DFT results

C1 Nb1 Ta1 Te2 in C2/m by HSE06+D3(BJ) => ΔEf -0.64 eV/atom
Ge1 La2 Ru1 in Amm2 by r2SCAN => ΔEf -0.63 eV/atom